PBEsol ΔSCF on HSE06 geometries run on m-HfO2(001)/a-SiO2 heterostructure, Hf atom (bonded to 5 O at 1.97 to 2.29 Å; 1.9 Å from the defect's centre; 1.1 Å into the monoclinic HfO2 from the interface) at an O vacancy (charge +1; spin moment 1 μB; 0.7 Å into the monoclinic HfO2 from the interface) in a stack (remark: atoms' shifts narrowly missed their lab check; one small model of the interface; the mean of any spin-split line; the frozen core made Hf's shifts 21% too large in test molecules) finished: ΔBE (Hf 4f, same atom, with defect minus without) = 0.33 eV
HSE06 ΔSCF on HSE06+D3(BJ) geometries run on 1L WSe2 covered by amorphous HfO2, Hf atom (bonded to 7 O at 2.02 to 2.29 Å; 2.1 Å from the defect's centre; 2.3 Å into the amorphous HfO2 from the interface) at an O dangling bond (backed by one Hf) (charge +1; 0.3 Å into the amorphous HfO2 from the interface) in a stack (remark: atoms' shifts narrowly missed their lab check; one small model of the interface; includes a wider rearrangement of the stack; atoms move off their sites; the frozen core made Hf's shifts 21% too large in test molecules) finished: core-level shift (CLS) of Hf 4f from its mean binding energy inside the pristine (defect-free) amorphous HfO2 = 0.61 eV
r2SCAN ΔSCF run on monoclinic HfO2, sulfur–tantalum complex (S_O–Ta_Hf), charge +1, on the O site with 3 Hf at 2.04 to 2.14 Å, atom: Hf with 6 O at 2.03 to 2.25 Å and 1 S at 2.55 Å, 2.6 Å from the defect (remark: such values missed their lab check, which had only other elements; the frozen core may make Hf's shifts 10 to 20% too large) finished: ΔBE(Hf 4f) vs. defect-free bulk = 0.14 eV, Hf 4f initial-state CLS vs. defect-free bulk = 0.29 eV, core-hole screening component of the hafnium 4f XPS chemical shift vs. the defect-free crystal = -0.15 eV